Computed values

| Formula | Symmetry | Case | Method | Remark | E_f [eV atom⁻¹] |
|---|---|---|---|---|---|
| CoNiCu3Al5 | P4mm | - | DFT (r2SCAN) | - | -0.40 |
| SrNbPS2 | P4/mmm | - | DFT (r2SCAN) | - | -1.19 |
| Zr2Se5S | Pm | - | PET-OMAD-S (machine-learned potential) | doubtful: it includes the strain energy of another functional's geometry | -1.12 |
| MgLaAgSn2 | I-4m2 | - | PET-MAD-S 1.6 (machine-learned potential) | - | -0.54 |
| Pt3Au2Ga2 | R-3m | - | hybrid DFT (HSE06) | - | -0.44 |
| Sr2GeS3 | C2/c | - | DFT (PBEsol) | - | -1.51 |
| MgCdHg2Se4 | P3m1 | ordered, space group P3m1, 10% unlike pairs | DFT (PBEsol) | - | -0.54 |
| In3Y4Fe2 | P2/m | - | MACE-MPA-0 (machine-learned potential) | - | -0.32 |
| Pt2PdNi3 | P3m1 | - | r2SCAN+rVV10 | doubtful: it includes the strain energy of another functional's geometry | 0.00 |
| Cu2CdO4 | I41/a | - | WC | doubtful: it includes the strain energy of another functional's geometry | -0.72 |
| Cs4SrCaMg2Bi4 | Ama2 | - | SevenNet-0 (machine-learned potential) | doubtful: it relaxed to a cell whose proportions differ from the given one's by over 8% | -0.58 |
| Au2CuGe4 | R-3m | - | WC | doubtful: it includes the strain energy of another functional's geometry | 0.12 |
| BaEuIrZn6 | P3m1 | - | hybrid DFT (HSE06) | - | -0.20 |
| Sr2RhZnN | P4/mmm | - | DFT (r2SCAN) | - | -0.50 |
| PbMoF6 | R-3m | - | MS-B86bl | doubtful: it includes the strain energy of another functional's geometry | -2.15 |
| Al7NSb6 | I-4m2 | - | hybrid DFT (HSE06) | - | -0.19 |
| Sc2CF2 | P-3m1 | - | RPA@r2SCAN | - | -2.62 |
| Ta2W6NbCo | Amm2 | - | MACE-MPA-0 (machine-learned potential) | - | 0.03 |
| Sr2Mg5Si3 | P4mm | - | WC | - | -0.30 |
| Ag3NbP2Cl2 | Fmm2 | - | r2SCAN+rVV10 | - | -0.26 |
| Hf3Ti2O10 | R-3m | - | DFT (r2SCAN) | - | -3.53 |
| Sn2As2Se5 | P-3m1 | - | rev-vdW-DF2 | - | -0.26 |
| SrMgAuSi2 | I-4m2 | - | hybrid DFT (HSE06) | - | -0.47 |
| MnPd3Ni12 | P4/mmm | - | PET-OMat-S (machine-learned potential) | - | -0.01 |